With DFT (r2SCAN), we obtain for tetragonal Co$_5$SiB$_2$ (No. 140) an imaginary part of the dielectric constant due to interband transitions at 3 eV of 12 and an imaginary part of the dielectric constant due to interband transitions at 5 eV of 8.2. Calculations on trigonal Pd$_2$CuZn$_3$ (No. 164) with DFT (r2SCAN) yield an imaginary part of the dielectric constant due to interband transitions at 3 eV of 5.5 and an imaginary part of the dielectric constant due to interband transitions at 5 eV of 6.4. With DFT (r2SCAN), we obtain for hexagonal PrCuIn (No. 189) an imaginary part of the dielectric constant due to interband transitions at 0.5 eV of 51, an imaginary part of the dielectric constant due to interband transitions at 0.75 eV of 34, an imaginary part of the dielectric constant due to interband transitions at 1 eV of 37, an imaginary part of the dielectric constant due to interband transitions at 1.25 eV of 32, an imaginary part of the dielectric constant due to interband transitions at 1.5 eV of 25 and an imaginary part of the dielectric constant due to interband transitions at 2 eV of 22. With DFT (r2SCAN), we obtain for hexagonal Zr$_5$CP$_3$ (No. 193) an imaginary part of the dielectric constant due to interband transitions at 3 eV of 15 and an imaginary part of the dielectric constant due to interband transitions at 5 eV of 11. With DFT (r2SCAN), we obtain for tetragonal MgNi$_3$Zn$_4$ (No. 123) an imaginary part of the dielectric constant due to interband transitions at 3 eV of 14 and an imaginary part of the dielectric constant due to interband transitions at 5 eV of 7.1. With DFT (r2SCAN), we obtain for Nb4Ge2CN (P-3m1) an imaginary part of the dielectric constant due to interband transitions at 3 eV of 17 and an imaginary part of the dielectric constant due to interband transitions at 5 eV of 10. With r2SCAN+rVV10, we obtain for monoclinic PbIrBr$_6$ (No. 12) an imaginary part of the dielectric constant due to interband transitions at 3 eV of 2.1 and an imaginary part of the dielectric constant due to interband transitions at 5 eV of 8.0. Calculations on orthorhombic Ti$_2$NiRh$_5$ (No. 55) with DFT (r2SCAN) yield an imaginary part of the dielectric constant due to interband transitions at 3 eV of 29 and an imaginary part of the dielectric constant due to interband transitions at 5 eV of 6.8. Calculations on tetragonal Hf$_2$Ga$_3$ (No. 83) with DFT (r2SCAN) yield an imaginary part of the dielectric constant due to interband transitions at 0.5 eV of 59, an imaginary part of the dielectric constant due to interband transitions at 0.75 eV of 49, an imaginary part of the dielectric constant due to interband transitions at 1 eV of 34, an imaginary part of the dielectric constant due to interband transitions at 1.25 eV of 24, an imaginary part of the dielectric constant due to interband transitions at 1.5 eV of 23 and an imaginary part of the dielectric constant due to interband transitions at 2 eV of 22. With DFT (r2SCAN), we obtain for tetragonal SrMg$_2$GaSi (No. 107) an imaginary part of the dielectric constant due to interband transitions at 0.5 eV of 8.5, an imaginary part of the dielectric constant due to interband transitions at 0.75 eV of 4.3, an imaginary part of the dielectric constant due to interband transitions at 1 eV of 6.6, an imaginary part of the dielectric constant due to interband transitions at 1.25 eV of 17, an imaginary part of the dielectric constant due to interband transitions at 1.5 eV of 22 and an imaginary part of the dielectric constant due to interband transitions at 2 eV of 22. With DFT (r2SCAN), we obtain for tetragonal Ti$_8$FeRh$_3$ (No. 123) an imaginary part of the dielectric constant due to interband transitions at 3 eV of 16 and an imaginary part of the dielectric constant due to interband transitions at 5 eV of 11. Calculations on TiPt6In (P4/mmm) with DFT (r2SCAN) yield an imaginary part of the dielectric constant due to interband transitions at 0.5 eV of 16, an imaginary part of the dielectric constant due to interband transitions at 0.75 eV of 30, an imaginary part of the dielectric constant due to interband transitions at 1 eV of 42, an imaginary part of the dielectric constant due to interband transitions at 1.25 eV of 50, an imaginary part of the dielectric constant due to interband transitions at 1.5 eV of 39 and an imaginary part of the dielectric constant due to interband transitions at 2 eV of 39. Calculations on orthorhombic Hf$_4$PdGa$_3$ (No. 25) with DFT (r2SCAN) yield an imaginary part of the dielectric constant due to interband transitions at 3 eV of 10 and an imaginary part of the dielectric constant due to interband transitions at 5 eV of 10. With DFT (r2SCAN), we obtain for orthorhombic Ca$_2$Pt$_2$Cu (No. 71) an imaginary part of the dielectric constant due to interband transitions at 3 eV of 9.3 and an imaginary part of the dielectric constant due to interband transitions at 5 eV of 6.9. With DFT (r2SCAN), we obtain for tetragonal CaLa$_2$Pd$_4$Sb$_3$ (No. 115) an imaginary part of the dielectric constant due to interband transitions at 0.5 eV of 31, an imaginary part of the dielectric constant due to interband transitions at 0.75 eV of 24, an imaginary part of the dielectric constant due to interband transitions at 1 eV of 19, an imaginary part of the dielectric constant due to interband transitions at 1.25 eV of 17, an imaginary part of the dielectric constant due to interband transitions at 1.5 eV of 22 and an imaginary part of the dielectric constant due to interband transitions at 2 eV of 17. Calculations on hexagonal RhCu$_3$Ga$_3$ (No. 176) with DFT (r2SCAN) yield an imaginary part of the dielectric constant due to interband transitions at 0.5 eV of 97, an imaginary part of the dielectric constant due to interband transitions at 0.75 eV of 50, an imaginary part of the dielectric constant due to interband transitions at 1 eV of 23, an imaginary part of the dielectric constant due to interband transitions at 1.25 eV of 16, an imaginary part of the dielectric constant due to interband transitions at 1.5 eV of 15 and an imaginary part of the dielectric constant due to interband transitions at 2 eV of 15. With DFT (r2SCAN), we obtain for monoclinic Ba$_2$Pd$_6$CuSi (No. 12) an imaginary part of the dielectric constant due to interband transitions at 3 eV of 11 and an imaginary part of the dielectric constant due to interband transitions at 5 eV of 4.7. With DFT (r2SCAN), we obtain for tetragonal La$_2$Ag$_4$InSn$_3$ (No. 115) an imaginary part of the dielectric constant due to interband transitions at 3 eV of 13 and an imaginary part of the dielectric constant due to interband transitions at 5 eV of 6.4. With DFT (r2SCAN), we obtain for Y8Si5As (I-4) an imaginary part of the dielectric constant due to interband transitions at 3 eV of 9.9 and an imaginary part of the dielectric constant due to interband transitions at 5 eV of 7.9. Calculations on tetragonal LaSc$_2$Pt$_2$ (No. 139) with DFT (r2SCAN) yield an imaginary part of the dielectric constant due to interband transitions at 0.5 eV of 49, an imaginary part of the dielectric constant due to interband transitions at 0.75 eV of 38, an imaginary part of the dielectric constant due to interband transitions at 1 eV of 30, an imaginary part of the dielectric constant due to interband transitions at 1.25 eV of 28, an imaginary part of the dielectric constant due to interband transitions at 1.5 eV of 31 and an imaginary part of the dielectric constant due to interband transitions at 2 eV of 13. Calculations on Sr3Pd8Au (R-3m) with DFT (r2SCAN) yield an imaginary part of the dielectric constant due to interband transitions at 3 eV of 9.5 and an imaginary part of the dielectric constant due to interband transitions at 5 eV of 4.7. With DFT (r2SCAN), we obtain for tetragonal La$_2$Au$_2$Sn (No. 127) an imaginary part of the dielectric constant due to interband transitions at 3 eV of 10 and an imaginary part of the dielectric constant due to interband transitions at 5 eV of 5.9. Calculations on orthorhombic Ca$_2$PtAu (No. 38) with DFT (r2SCAN) yield an imaginary part of the dielectric constant due to interband transitions at 0.5 eV of 7.3, an imaginary part of the dielectric constant due to interband transitions at 0.75 eV of 7.5, an imaginary part of the dielectric constant due to interband transitions at 1 eV of 11, an imaginary part of the dielectric constant due to interband transitions at 1.25 eV of 8.5, an imaginary part of the dielectric constant due to interband transitions at 1.5 eV of 11 and an imaginary part of the dielectric constant due to interband transitions at 2 eV of 16. With DFT (r2SCAN), we obtain for rhombohedral NiRu$_2$IrAl$_4$ (No. 166) an imaginary part of the dielectric constant due to interband transitions at 3 eV of 9.9 and an imaginary part of the dielectric constant due to interband transitions at 5 eV of 6.5.